Calculated properties

WC predicts that Rb2MnF6 (P63mc) (no spin) (remark: doubtful: it includes the strain energy of another functional's geometry) has an energy relative to the FM-initialized state of 2010 meV per Mn atom.

AM05 gives Mn₄GaC₂As (P-6m2) (nonmagnetic calculation) (remark: doubtful: it includes the strain energy of another functional's geometry) an energy relative to the FM-initialized state of 105.5 meV per Mn atom.

GGA-PBEsol gives Rb₂MgMnF₆ (Fm-3m) (nonmagnetic calculation) an energy relative to the FM-initialized state of 2870 meV per Mn atom.

r2SCAN+SOC gives Mn₂Hf₂CSi₂ (I4/mmm) (nonmagnetic calculation) (remark: doubtful: it includes the strain energy of another functional's geometry) an energy relative to the FM-initialized state of 193.9 meV per Mn atom.

rev-vdW-DF2 predicts that MnS₆F₂ (C2/m) (nonmagnetic calculation) has an energy relative to the FM-initialized state of 1621 meV per Mn atom.

r²SCAN predicts that La6Mn2InGaS14 (P3) (no spin) (remark: doubtful: two programs disagree under PBEsol) has an energy relative to the FM-initialized state of 1987 meV per Mn atom.

LDA+U predicts that MnTcF6 (Fm-3m) (no spin) (remark: doubtful: it includes the strain energy of another functional's geometry) has an energy relative to the FM-initialized state of 3720 meV per Mn atom.

r²SCAN predicts that Sc₃Hf₃MnTeSe (P-6) (spins antiparallel between neighbouring (10-10) planes) (remark: doubtful: it includes the strain energy of another functional's geometry) has an energy relative to the FM-initialized state of 72.83 meV per Mn atom.

r²SCAN predicts that InMnGaCl₆ (P312) (spins antiparallel between neighbouring (10-11) planes) (remark: doubtful: it includes the strain energy of another functional's geometry) has an energy relative to the FM-initialized state of -0.38 meV per Mn atom.

r²SCAN gives Hf₂MnPt₉ (P4/mmm) (spins antiparallel between neighbouring (001) planes) (remark: doubtful: it includes the strain energy of another functional's geometry) an energy relative to the FM-initialized state of -22.51 meV per Mn atom.

WC gives LiGaMn2O6 (R3) (no spin) (remark: doubtful: it includes the strain energy of another functional's geometry) an energy relative to the FM-initialized state of 946.8 meV per Mn atom.

HISS predicts that K₃MnCl₅ (I4/mcm) (spins antiparallel between neighbouring (101) planes) (remark: doubtful: it includes the strain energy of another functional's geometry) has an energy relative to the FM-initialized state of -0.86 meV per Mn atom.

LDA gives Li₂GaMnSe₄ (P2/m) (nonmagnetic calculation) (remark: doubtful: it includes the strain energy of another functional's geometry) an energy relative to the FM-initialized state of 801.0 meV per Mn atom.

MS-PBEl predicts that Mn₂Pd₃Al (P4mm) (spins antiparallel between neighbouring (110) planes) (remark: doubtful: it includes the strain energy of another functional's geometry) has an energy relative to the FM-initialized state of 42.22 meV per Mn atom.

LDA predicts that SrMnO3 (R-3c) (no spin) (remark: doubtful: it includes the strain energy of another functional's geometry) has an energy relative to the FM-initialized state of 402.7 meV per Mn atom.

rev-vdW-DF2 predicts that ScMn2Ga5 (I4/mmm) (no spin) (remark: doubtful: it includes the strain energy of another functional's geometry) has an energy relative to the FM-initialized state of 453.4 meV per Mn atom.